Calculated properties

## PtAu7 (space group Fm-3m)
GGA-PBE results
density of states within about 0.2 eV of the Fermi level: 0.294 states/eV per atom